First-principles data

When MgCd3Te4 in I-42m is calculated with PET-OMAD-S (machine-learned potential) (remark: without LO-TO splitting), the highest optical phonon frequency at Γ is 242 cm^-1.